Computed values

[r2SCAN meta-GGA] RuSn/a-ZrO2 (remark: a learned potential made the glass; this method failed a lab check: effective work function on HfO₂): EWF = 4.38 eV
[r2SCAN meta-GGA] Ru3Ca on amorphous Al2O3 (remark: a learned potential made the glass; this method failed a lab check: effective work function on HfO₂): EWF = 3.40 eV
[r2SCAN meta-GGA] TaZr/a-ZrO2 (remark: a learned potential made the glass; this method failed a lab check: effective work function on HfO₂): EWF = 3.80 eV
[r2SCAN meta-GGA] Ba3Ir/a-Al2O3 (remark: a learned potential made the glass; this method failed a lab check: effective work function on HfO₂): EWF = 3.28 eV
[r2SCAN meta-GGA] IrTi/a-HfO2 (remark: a learned potential made the glass; this method failed a lab check: effective work function on HfO₂): EWF = 3.88 eV
[r2SCAN meta-GGA] Hf3Ti/a-Al2O3 (remark: a learned potential made the glass; this method failed a lab check: effective work function on HfO₂): EWF = 3.68 eV
[r2SCAN meta-GGA] Al3Mg/a-Al2O3 (remark: a learned potential made the glass; this method failed a lab check: effective work function on HfO₂): EWF = 3.53 eV
[r2SCAN meta-GGA] Ba3Ca on amorphous HfO2 (remark: a learned potential made the glass; this method failed a lab check: effective work function on HfO₂): EWF = 3.22 eV
[r2SCAN meta-GGA] SnZr/a-Al2O3 (remark: a learned potential made the glass; this method failed a lab check: effective work function on HfO₂): EWF = 4.04 eV
[r2SCAN meta-GGA] TlW/a-ZrO2 (remark: a learned potential made the glass; this method failed a lab check: effective work function on HfO₂): EWF = 4.08 eV
[r2SCAN meta-GGA] CoHf/a-ZrO2 (remark: a learned potential made the glass; this method failed a lab check: effective work function on HfO₂): EWF = 3.82 eV
[r2SCAN meta-GGA] Ca3Ba on amorphous HfO2 (remark: a learned potential made the glass; this method failed a lab check: effective work function on HfO₂): EWF = 3.29 eV
[r2SCAN meta-GGA] Pt3Hf/a-ZrO2 (remark: a learned potential made the glass; this method failed a lab check: effective work function on HfO₂): EWF = 4.64 eV
[r2SCAN meta-GGA] Hf3Ru/a-HfO2 (remark: a learned potential made the glass; this method failed a lab check: effective work function on HfO₂): EWF = 3.38 eV
[r2SCAN meta-GGA] InIr/a-HfO2 (remark: a learned potential made the glass; this method failed a lab check: effective work function on HfO₂): EWF = 4.00 eV
[r2SCAN meta-GGA] CdTi on amorphous Al2O3 (remark: a learned potential made the glass; this method failed a lab check: effective work function on HfO₂): EWF = 3.71 eV
[r2SCAN meta-GGA] Co3Mo/a-SiO2 (remark: a learned potential made the glass): EWF = 4.15 eV, work function of the separated electrode = 4.32 eV, unrelaxed work of separation = 1.06 J/m2
[r2SCAN meta-GGA] GaNi/a-ZrO2 (remark: a learned potential made the glass; this method failed a lab check: effective work function on HfO₂): EWF = 4.06 eV
[r2SCAN meta-GGA] Os3Ni/a-Al2O3 (remark: a learned potential made the glass; this method failed a lab check: effective work function on HfO₂): EWF = 4.49 eV
[r2SCAN meta-GGA] Ti3Si/a-HfO2 (remark: a learned potential made the glass; this method failed a lab check: effective work function on HfO₂): EWF = 3.60 eV
[r2SCAN meta-GGA] MnTi/a-HfO2 (remark: a learned potential made the glass; this method failed a lab check: effective work function on HfO₂): EWF = 3.57 eV
[r2SCAN meta-GGA] Ta3Lu/a-Al2O3 (remark: a learned potential made the glass; this method failed a lab check: effective work function on HfO₂): EWF = 3.48 eV
[r2SCAN meta-GGA] Ni3Zn/a-Al2O3 (remark: a learned potential made the glass; this method failed a lab check: effective work function on HfO₂): EWF = 4.30 eV
[r2SCAN meta-GGA] IrTi/a-Al2O3 (remark: a learned potential made the glass; this method failed a lab check: effective work function on HfO₂): EWF = 4.02 eV
[r2SCAN meta-GGA] W3Rh/a-Al2O3 (remark: a learned potential made the glass; this method failed a lab check: effective work function on HfO₂): EWF = 4.25 eV
[r2SCAN meta-GGA] Mg3Ti/a-ZrO2 (remark: a learned potential made the glass; this method failed a lab check: effective work function on HfO₂): EWF = 3.57 eV
[r2SCAN meta-GGA] Au/a-HfO2 (remark: a learned potential made the glass; this method failed a lab check: effective work function on HfO₂): EWF = 4.92 eV
[r2SCAN meta-GGA] AlTi on amorphous ZrO2 (remark: a learned potential made the glass; this method failed a lab check: effective work function on HfO₂): EWF = 3.78 eV
[r2SCAN meta-GGA] Ta3Si/a-HfSiO4 (remark: a learned potential made the glass; this method failed a lab check: effective work function on HfO₂): EWF = 4.17 eV
[r2SCAN meta-GGA] Cr3Ir on amorphous Al2O3 (remark: a learned potential made the glass; this method failed a lab check: effective work function on HfO₂): EWF = 4.35 eV
[r2SCAN meta-GGA] Co3Zr/a-HfO2 (remark: a learned potential made the glass; this method failed a lab check: effective work function on HfO₂): EWF = 3.83 eV
[r2SCAN meta-GGA] LuTa/a-Al2O3 (remark: a learned potential made the glass; this method failed a lab check: effective work function on HfO₂): EWF = 3.56 eV